According to MACE-MPA-0 (machine-learned potential), AsBrHg2 (R-3m) has a cell volume per atom of 26.9 Å3/atom.
According to GGA-PBE, Y$_{2}$Ga$_{3}$N$_{5}$ (I4/mmm, No. 139) has a ΔH$_{f}$ of -0.81 eV/atom.
When WSi2 (I4/mmm) is measured, the formation enthalpy is -94.1 kJ/mol (298 K). According to PET-OMAD-S (machine-learned potential), tungsten disilicide (Fm$\bar{3}$m, No. 225) has a ΔH$_{f}$ of 0.38 eV/atom.
At the MEAM (force field) level, Mn$_{2}$CoNi (P4/mmm, No. 123) (remark: doubtful: it relaxed to a cell whose proportions differ from the given one's by over 8%) shows a lowest optical phonon frequency at Γ (imaginary shown as negative) of 175.4 1/cm.
At the GGA-PBE level, Ba$_{3}$TaSn$_{2}$O$_{9}$ (P4/mmm, No. 123) (on the lattice of Ba3TaTi2O9) (remark: doubtful) shows a DOS near E$_{F}$ (about ±0.4 eV) of 0.120 states/eV per atom.
According to LDA, ordered Ga$_{0.5}$Al$_{0.5}$N (P3m1, No. 156) has a cell volume per atom of 10.7 Å3/atom.
According to EAM (force field), Ni$_{4}$Ti$_{3}$Al (Im$\bar{3}$m, No. 229) has a cell volume per atom of 14.1 Å3/atom.
According to LDA, FeCo$_{2}$Pt (P2/m, No. 10) (+1.12% shear strain between [010] and [100]) has a net magnetization of 1.54 μB per atom.